We ran r²SCAN+rVV10 on MoOCl4 on unpassivated NiSi(010) in Pnma notation (short axis = b) (molecular adsorption, coverage 0.89 nm⁻²) (remark: the thin slab distorts; the surface is metastable, as it has a lower form; at best metastable, as a reacted form is lower in r2SCAN+rVV10) and found that its maximum change in Mo–O bond length upon adsorption is 0.190 Å.